| formula | system | method | remark | log10(ν / s⁻¹) of the reaction out of the adsorbed state at 250 °C | log10 of the first-order rate constant for reaction of the adsorbed species, in s⁻¹, at 250 °C |
|---|---|---|---|---|---|
| amorphous Si3N4 with 4.3×10¹⁴ cm⁻² NH2 and 4.3×10¹⁴ cm⁻² NH | reaction [C2F3O2]* + HfCl4 → Cl* + [C2F3O2]HfCl3 at a full inhibitor layer of CF3COOH (bound by CF3COOH + NH2* → C2O2F3* + NH3; 3.4 per nm²), 1.16 nm² cell, gas at 10 Pa | transition-state theory on r2SCAN+rVV10 | not checked against measurements; its edge-sharing tetrahedra may be unusually reactive; one patch of a glass that a learned potential made; the slab has a lower form; with estimated vibrations | 13.1 | -7.0 |
| clean (100)-oriented TiN surface | reaction Mo(NMe2)4 → Mo(NMe2)3* + NMe2* (Mo(NMe2)4 = tetrakis(dimethylamido)molybdenum), 1.16 nm² cell, gas at 10 Pa | transition-state theory on r2SCAN+rVV10 | this method missed its lab check on sticking probabilities; a higher saddle may lie on the way; a structure isn't fully relaxed; crowded by its periodic images; the path was followed in a higher electronic state; with estimated vibrations | 11.7 | 3.1 |
| amorphous SiO2 with 4.1 OH per nm² | reaction O-[C4H12NSi]* + HfCp(OMe)3 → O-Hf(C5H5)(OMe)2* + [C4H12NSi]OMe (HfCp(OMe)3 = (cyclopentadienyl)trimethoxohafnium) at a full inhibitor layer of bis(dimethylamino)dimethylsilane (bound by SiMe2(NMe2)2 + H* → SiC4H12N* + C2H7N; 2.1 per nm²), 1.45 nm² cell, gas at 10 Pa | transition-state theory on r2SCAN+rVV10 | not checked against measurements; an unconfirmed saddle; one patch of a glass that a learned potential made; the slab has a lower form; with estimated vibrations | 8.3 | -6.4 |
| bare W(110) | reaction [C3H7O]* + HfCp(NMe2)3 → NMe2* + [C3H7O]Hf(C5H5)(NMe2)2 (HfCp(NMe2)3 = (cyclopentadienyl)tris(dimethylamido)hafnium) at a full inhibitor layer of isopropanol (bound by iPrOH → C3H7O* + ½ H2; 4.0 per nm²), 1.48 nm² cell, gas at 10 Pa | transition-state theory on r2SCAN+rVV10 | not checked against measurements; a structure isn't fully relaxed; an inhibitor lifts off the surface, over an unknown barrier; an upper limit; from a constrained structure, not a true saddle; the true top may be higher; with estimated vibrations | 8.2 | -15.8 |
| clean molybdenum (110) surface | reaction HfCp(OMe)3 → Hf(C5H5)(OMe)2* + OMe* (HfCp(OMe)3 = (cyclopentadienyl)trimethoxohafnium), 1.12 nm² cell, gas at 10 Pa | transition-state theory on r2SCAN+rVV10 | this method missed its lab check on sticking probabilities; with estimated vibrations | 13.8 | 9.0 |
| bare Ru(0001) | reaction [C6H17N2Si]* + Hf(OtBu)4 → OtBu* + [C6H17N2Si]Hf(OtBu)3* (Hf(OtBu)4 = tetrakis(tert-butoxo)hafnium) at a full inhibitor layer of bis(dimethylamino)dimethylsilane (bound by SiMe2(NMe2)2 → SiC6H17N2* + ½ H2; 1.9 per nm²), 1.57 nm² cell, gas at 10 Pa | transition-state theory on r2SCAN+rVV10 | not checked against measurements; a structure isn't fully relaxed; from a constrained structure, not a true saddle; with estimated vibrations | 11.8 | -25.8 |
| Si(110) slab with one H adsorbed on each Si atom of the top layer | reaction Si-H* + MoO2Cl2 → Si-Cl* + MoHO2Cl, 1.25 nm² cell, gas at 10 Pa | transition-state theory on r2SCAN+rVV10 | this method missed its lab check on sticking probabilities; with estimated vibrations | 11.8 | -1.0 |
| amorphous HfO2 with 6.7 OH per 100 Å² of surface | reaction O-[C3H9Si]* + Hf(OtBu)4 → O-Hf(OtBu)3* + [C3H9Si]OtBu (Hf(OtBu)4 = tetrakis(tert-butoxo)hafnium) at a full inhibitor layer of (dimethylamino)trimethylsilane (bound by SiMe3(NMe2) + H* → SiC3H9* + C2H7N; 2.5 per nm²), less one molecule per cell,, 1.19 nm² cell, gas at 10 Pa | transition-state theory on r2SCAN+rVV10 | not checked against measurements; an unconfirmed saddle; crowded by its periodic images; one patch of a glass that a learned potential made; with estimated vibrations | 8.9 | -9.2 |
| amorphous Al2O3 with 7.2 OH per 100 Å² of surface | reaction butanal → butanal* (bound by its C and its O), 1.11 nm² cell, gas at 10 Pa | transition-state theory on r2SCAN+rVV10 | this method missed its lab check on sticking probabilities; includes a surface proton's move; one patch of a glass that a learned potential made; the slab has a lower form; with estimated vibrations | 11.7 | 6.7 |
| bare Cu(111) | reaction Hhfac → C5HF6O2* + H* (by C-H scission; Hhfac = hexafluoroacetylacetone (enol)), 0.88 nm² cell, gas at 10 Pa | transition-state theory on r2SCAN+rVV10 | this method missed its lab check on sticking probabilities; with estimated vibrations | 14.1 | 0.1 |